Compound, Symmetry, System, Theory, Remark, Eb (positive if bound) [eV]
copper, Fm-3m, "pair of substitutional ruthenium (replacing copper) and interstitial nitrogen atoms, 108-site supercell, pair separation 3.12 Å, 3 common host neighbors, N coordinated by 6 Cu", DFT (r2SCAN), not checked against measurements, -0.101